Crystal; Symmetry; System; Method; Magnetization M [Bohr magnetons per atom]
RbNdS2; R-3m; +1.5% shear strain between [0001] and [11-20]; TM; 0.75